gaseous Fe(chd)(CO)2⁺, doublet, cation of: dicarbonyl(1,3-cyclohexadiene)iron by ωB97X-D3(BJ) -> minimum center–ligand bond length r(Fe–C) 1.851 angstrom, maximum Fe–C distance (central atom to ligand) 2.241 angstrom, angle C-Fe-C 95 deg, smallest C-Fe-chd angle 132 degrees, largest C-Fe-chd angle 133 degrees